DFT results

r2SCAN+rVV10 predicts that InB3As4 (space group #160) (at 10 GPa) has a V/N of 15.1 Å3/atom.

GGA-PBEsol predicts that Pd2Au7 (space group #162) has a B0 of 183 GPa.

GGA-PBEsol gives CsRb2As (space group #225) a formation energy of -0.27 eV per atom.

r2SCAN meta-GGA predicts that ordered Cd0.75Zn0.25Te (space group #215) has a cell parameter a of 6.445 Å, a mass density of 5.662 g/cm3 and an average distance from each atom to its closest neighbor of 2.732 Å.

TM gives ZrTiPbO2 (space group Cmcm) (remark: doubtful) a formation energy of -2.02 eV per atom.

r2SCAN meta-GGA gives NaGaGeSe3S (space group #1) a V/N of 27.0 Å3/atom.

r2SCAN meta-GGA gives CdCu4O5 (space group I-4m2) (remark: without LO-TO splitting) an ω_max(Γ) of 457 1/cm.

HSE06 hybrid DFT predicts that In3Ga5As8 (space group P3m1) has a calculated direct band gap of 0.604 eV.